{"formula": "SrMg5", "sg": "P6/mmm", "xc": "v2-sregTM", "D(E) averaged from about 0.4 eV below to about 0.4 eV above EF [states/eV per atom]": 0.584}
{"formula": "Ta2NbMo2S10", "sg": "#8", "xc": "r2SCAN+D3(BJ)", "D(E) averaged from about 0.4 eV below to about 0.4 eV above EF [states/eV per atom]": 0.381}
{"formula": "CaZr3N4", "sg": "#194", "case": "V_Ca×, 48 atoms/cell", "xc": "HSE", "D(E) averaged from about 0.4 eV below to about 0.4 eV above EF [states/eV per atom]": 0.173}
{"formula": "La5Rh2Ge", "sg": "#69", "xc": "BEEF-vdW", "D(E) averaged from about 0.4 eV below to about 0.4 eV above EF [states/eV per atom]": 0.972}
{"formula": "Hf3Ta2S5Se5", "sg": "#156", "case": "Cu_i×, 45 atoms/cell", "xc": "r²SCAN", "D(E) averaged from about 0.4 eV below to about 0.4 eV above EF [states/eV per atom]": 0.352}
{"formula": "SrPtCu4", "sg": "P-6m2", "case": "Ca substituting for Sr, 1 in 6", "xc": "GGA-PBEsol", "D(E) averaged from about 0.4 eV below to about 0.4 eV above EF [states/eV per atom]": 0.288}
{"formula": "Nb2WCN2", "sg": "#187", "xc": "SCAN", "D(E) averaged from about 0.4 eV below to about 0.4 eV above EF [states/eV per atom]": 0.230}
{"formula": "B6C", "sg": "R-3m", "case": "Zn substituting for B (next to 1 C), 1 in 48", "xc": "SCAN+rVV10", "D(E) averaged from about 0.4 eV below to about 0.4 eV above EF [states/eV per atom]": 0.118}